DFT results

OCH₃-functionalized α-cristobalite SiO₂(101) (4.9 groups/nm²), surface O atom (bonded to Si, and to In of the adsorbate; 1.2 Å below the adsorbate-free surface's top heavy atom) beside reacted InMe3 (split into C2H6In (on O) and C2H6 (with CH3 from the slab, with no bond to the surface)), at a coverage of 0.61/nm²
functional: r²SCAN+rVV10
remark: other products may be lower
bond length O-Si: 1.59 Å
bond length O-In (to the adsorbate): 2.07 Å